Simulation summary

unsaturated Ga bond with As_2O back-bonds near the interface of Al2O3 on cation-terminated In0.5Ga0.5As(001), 0.5 Å into the In0.5Ga0.5As from interface 2, the lower cation-terminated (001) face of In0.5Ga0.5As against Al2O3, total charge 0, reaction: Ga-H + H2O → Ga-OH + H2; r2SCAN + harmonic transition-state theory (remark: one path at one site in one model; an end point may not be fully relaxed; more than one step, with one saddle converged; the path dips below its end; the products have a lower arrangement; only H's modes are counted, with one too many at the saddle; no tunnelling; not checked against measurements); kinetic isotope effect on the reverse rate, hydrogen over deuterium (at 125 °C) 0.8; kinetic isotope effect on the reverse rate, hydrogen over deuterium (at 400 °C) 1.0
amorphous Al2O3 with 7.2 OH/nm², reaction Mo(CO)6 → Mo(CO)5* + CO at a full inhibitor layer of pivalic acid (bound by tBuCOOH + OH* → C5H9O2* + H2O; 3.6 per nm²), 1.11 nm² cell, gas at 10 Pa; transition-state theory on rev-vdW-DF2//r2SCAN+rVV10 (remark: not checked against measurements; from a constrained structure, not a true saddle; one patch of a glass that a learned potential made; the final products' energy is unknown; the slab has a lower form; with estimated vibrations); log10 of the net rate per site in s⁻¹, ignoring competing reactions (150 °C) -71.2; log10 of the net rate per site in s⁻¹, ignoring competing reactions (250 °C) -57.6; log10 of the net rate per site in s⁻¹, ignoring competing reactions (350 °C) -48.4
pseudomorphic Ru/Ni(100); r2SCAN+rVV10; biaxial misfit strain (positive if stretched) (against fcc (100) at the same volume per atom) -8.1 %
Si-terminated RhSi(011) surface (MnP type, axes b < a < c) with adsorbed H atoms, 1.58 nm² cell; rev-vdW-DF2; work function (0.6 per nm²) 4.92 eV; mean Bader charge per adsorbate (0.6 per nm²) -0.63 e; work function (7.6 per nm²) 5.09 eV; mean Bader charge per adsorbate (7.6 per nm²) -0.36 e; work function (10.1 per nm²) 5.14 eV; mean Bader charge per adsorbate (10.1 per nm²) -0.35 e